At the HSE level, In₂ZrSe₃ in P2₁/m shows a theoretical least direct gap of 0.47 eV.

At the Boltzmann transport with scattering in proportion to the density of states (r²SCAN's bands fitted to HSE06's, with spin-orbit coupling) level, Li3Ta3W2Fe5Ge5 in C2 shows a Seebeck coefficient with 10²¹ electrons per cm³ at 600 K, with scattering in proportion to the density of states of 22 μV/K and a Seebeck coefficient with 10²¹ holes per cm³ at 600 K, with scattering in proportion to the density of states of 91 μV/K.

According to r²SCAN+rVV10, Ga₄Sn in R3̄m has an energy of formation of 0.13 eV per atom.

According to r²SCAN, EuTa₂WS₆ in P6̄ (remark: the magnetic order is undecided) has a net moment of 0.70 μB per atom.

At the r²SCAN level, Hf₃SnO₈ in Immm shows an electrons' distance to the next band at their edge of 1.45 eV, a holes' least distance to the next band, among the states near their edge of 0.44 eV, a hole mass in the lightest direction of 1.82 mₑ, a hole mass in the heaviest direction of 2.12 mₑ, a distance from the holes' edge to the other spin's of 0.00 eV and a holes' distance to the next band at their edge of 0.46 eV.

According to HSE, NaAgTa₂N₄ in P3̄m1 has a volume of 12.7 Å³ per atom.

According to r²SCAN, La₂HfO₅ in Pnma has a bulk modulus of 123 GPa.

At the HSE level, MgCdGeO₄ in Pnma shows a volume of 12.5 Å³ per atom.

According to r²SCAN+rVV10, Al₆Sb₄Te₃ (1 0 0) in Imm2 has an ionization potential of 4.57 eV.

At the r²SCAN level, the (1 0 1) surface plane of calcium metavanadate (CaV₂O₆) in I4mm shows a surface energy of 0.39 J/m².

At the r²SCAN+rVV10 level, Na₃MgBiSe (1 0 1̄) in Cc shows a surface energy of 0.32 J/m².

According to r²SCAN, RbMoSbO₆ in Ima2 has a shear modulus of 57 GPa and a Young's modulus of 141 GPa.

According to strained cells' stresses (r²SCAN+rVV10), SnGeTe₂ in P2₁/m has a longitudinal modulus, as AMSET was given it of 46 GPa.

At the r²SCAN+U level, Gd₂CuTiO₆ in P2₁/m shows a shear modulus of 77 GPa and a Young's modulus of 200 GPa.

At the r²SCAN level, GaZr2TaO8 in P-1 shows a volume of 10.9 Å³ per atom.

At the r²SCAN level, NiIr₇Si₈ in Pm shows a shear modulus of 98 GPa and a Young's modulus of 256 GPa.